AlPS2Se2 (P1) by DFT-PBEsol → volume 24 Å³/atom